{"formula": "TaNbMoP3", "sg": "Cm", "case": "neutral P vacancy (VP) (next to 2 Mo, 1 Nb and 3 Ta), 36-atom supercell", "xc": "HSE06", "average DOS within approximately ±0.4 eV of the Fermi level [states/eV per atom]": 0.346}
{"formula": "Ti2Pt2Cu2InAl", "sg": "P-4m2", "case": "neutral Cu vacancy (VCu), 32-atom supercell", "xc": "r²SCAN", "average DOS within approximately ±0.4 eV of the Fermi level [states/eV per atom]": 0.442}